Ca₂V₂O₇(O₂) (C2/c)
functional: r²SCAN
elastic constant (C44): 12.6 GPa
elastic constant (C55): 15.0 GPa
elastic constant (C66): 16.7 GPa
elastic constant (C15): 9.8 GPa
elastic constant (C25): -0.9 GPa
elastic constant (C35): 3.3 GPa

RhIrPdPt intermetallic (R3m)
functional: r²SCAN
plasma frequency: 6.50 eV
rms Fermi velocity: 4.35 ×10⁵ m/s
resistivity times mean free path: 5.95 ×10⁻¹⁶ Ω m²
lowest plasma frequency: 5.26 eV
highest plasma frequency: 7.04 eV
resistivity times mean free path along best axis: 5.02 ×10⁻¹⁶ Ω m²

La3Pd7P4 (C2/m)
functional: r²SCAN
electrons per atom (filled shells, P 3p): 3.7
band centre from the Fermi level (filled shells, P 3p): -3.62 eV

InCl₄ (indium chloride) (C2/m)
functional: r2SCAN+rVV10
electron mass within layers: 1.7 m_e
electron density of states mass: 5.4 m_e
effective density of conduction states at 300 K: 3.2e+20 per cm³
distance to the next conduction band: 0.79 eV
hole mass: 16 m_e
hole mass within layers: 19 m_e

Y₂Ir₃CuGa₄ intermetallic (P-4m2)
functional: r²SCAN
bulk modulus: 140 GPa

Rb2Ni(CO3)2 (R-3m)
functional: HSE
computed band gap: 4.56 eV

C₉H₁₉NO₇ (P1)
functional: r2SCAN+rVV10
distance to the next valence band: 0.08 eV

Hf₂Mn₃Ge (hafnium manganese germanide) (R-3m)
functional: r²SCAN
net moment: 0.27 μB/atom

MoPO4 (Cmcm)
functional: HSE
computed band gap: 3.63 eV

La₂Ni₃ZnGa₄ intermetallic (P-4m2)
functional: r²SCAN
shear modulus: 24.4 GPa
Young's modulus: 67.7 GPa
Poisson ratio: 0.39
density: 7.41 g/cm³
hydrostatic bulk modulus: 100 GPa
universal anisotropy index: 3.0

Pd₆Bi₂Te (palladium bismuth telluride) (Immm)
functional: r²SCAN
mean interband ε2 from 800 to 2500 nm: 35

KNaCoO₃ (potassium sodium cobalt oxide) (C2/c)
functional: r2SCAN+U
electron density of states mass: 5.1 m_e
effective density of conduction states at 300 K: 2.9e+20 per cm³
distance to the next conduction band of its spin: 0.75 eV
hole mass: 5.0 m_e
hole density of states mass: 9.9 m_e
effective density of valence states at 300 K: 7.9e+20 per cm³

Ca(HF₂)₂ (Fddd)
functional: r2SCAN + spin-orbit coupling
r2SCAN gap with the coupling: 8.67 eV

Ta₅VMn₄ intermetallic (P4/mmm)
functional: r²SCAN
elastic constant (C11): 445 GPa
elastic constant (C12): 134 GPa
elastic constant (C13): 127 GPa
elastic constant (C33): 403 GPa
elastic constant (C44): 96.5 GPa
elastic constant (C66): 91.7 GPa

Ca₉Ge₃N₂ (P-3m1)
functional: r²SCAN
plasma frequency: 2.13 eV
rms Fermi velocity: 3.08 ×10⁵ m/s
resistivity times mean free path: 37.2 ×10⁻¹⁶ Ω m²
lowest plasma frequency: 1.96 eV
highest plasma frequency: 2.21 eV
resistivity times mean free path along best axis: 34.0 ×10⁻¹⁶ Ω m²

BaCu₅Ga₂ intermetallic (Immm)
functional: r²SCAN
resistivity times mean free path along worst axis: 19.6 ×10⁻¹⁶ Ω m²

KMnTiSe₃ (potassium manganese titanium selenide) (P-1)
functional: r²SCAN
volume: 24.6 Å³/atom

ZrPo (P6₃/mmc)
functional: r²SCAN
remark: metallic, and in good metals electrons carry most of the heat
bulk over shear modulus: 1.70
longitudinal sound speed: 4.01 km/s
transverse sound speed: 2.31 km/s
mean sound speed: 2.56 km/s
Debye temperature: 257 K
minimum lattice thermal conductivity: 0.54 W/(m K)

RbZn₄As₃ (rubidium zinc arsenide) (P4/mmm)
functional: r²SCAN
mean electron mass: 0.23 m_e

BaAg₂AsSe₄ (I222)
functional: r2SCAN+rVV10
computed band gap: 0.00 eV

C11H13N3O9Zn (P-1)
functional: r2SCAN+rVV10
electrons per atom (filled shells, N 2p): 3.6
band centre from the valence band top (filled shells, N 2p): -4.71 eV
electrons per atom (filled shells, H 1s): 0.5
band centre from the valence band top (filled shells, H 1s): -6.47 eV
electrons per atom (filled shells, Zn 3d): 9.9
band centre from the valence band top (filled shells, Zn 3d): -3.88 eV

YNi₄Cu₈ intermetallic (I4/mmm)
functional: r²SCAN
permittivity at 633 nm (ε1): -4.7
permittivity at 633 nm (ε2): 20

CaNiPdP₂ (calcium nickel palladium phosphide) (I-4m2)
functional: r²SCAN
unscreened plasma energy of free electrons: 4.78 eV
least unscreened plasma energy over polarisations: 4.27 eV
lowest plasmon: 16.10 eV
sunlight absorbed by an opaque piece: 51 %
daylight through a 10 nm film: 42 %
width of hyperbolic range: 0.00 eV

Mg₄ZnGa intermetallic (P4/mmm)
functional: r²SCAN
bulk modulus: 48 GPa

In₅Ga₂Sn₅ intermetallic (C2/m)
functional: r²SCAN
interband ε2 (3 eV): 6.5
interband ε2 (5 eV): 1.5

YPdPtSi₂ (yttrium palladium platinum silicide) (P4/nmm)
functional: r²SCAN
absorption of a small sphere in water (400 to 700 nm): 22 μm²/μm³
absorption of a small sphere in water (700 to 1350 nm): 7.1 μm²/μm³

CsCdAlF₆ (cesium cadmium aluminum fluoride) (Imma)
functional: r²SCAN
electron density of states mass: 0.60 m_e
effective density of conduction states at 300 K: 1.2e+19 per cm³
distance to the next conduction band: 2.55 eV
hole mass: 3.3 m_e
hole density of states mass: 4.8 m_e
effective density of valence states at 300 K: 2.7e+20 per cm³

SrAg₂Zn₄ intermetallic (I4/mmm)
functional: r²SCAN
resistivity times mean free path along worst axis: 15.3 ×10⁻¹⁶ Ω m²

La₂Pt₆Sn intermetallic (C2/m)
functional: r²SCAN
states at the Fermi level per eV per atom of its element (La 5d): 0.32
states at the Fermi level per eV per atom of its element (La 4f): 0.045
states at the Fermi level per eV per atom of its element (Pt 5d): 0.26
states at the Fermi level per eV per atom of its element (Sn 5s): 0.11
states at the Fermi level per eV per atom of its element (Sn 5p): 0.39

Ca₂Co₅C₄ (calcium cobalt carbide) (Fmmm)
functional: r²SCAN
states at the Fermi level: 0.41 per eV per atom

Zr₃InN (zirconium indium nitride) (P4/mbm)
functional: r²SCAN
electrons per atom (filled shells, Zr 4d): 2.9
band centre from the Fermi level (filled shells, Zr 4d): -2.20 eV
electrons per atom (filled shells, In 5s): 1.1
band centre from the Fermi level (filled shells, In 5s): -6.51 eV
electrons per atom (filled shells, In 5p): 2.5
band centre from the Fermi level (filled shells, In 5p): -2.47 eV

Ti3GeO7 (P21/m)
functional: r2SCAN+U
mean Bader charge (Ti): 2.39 e
mean Bader charge (Ge): 1.37 e
mean Bader charge (O): -1.22 e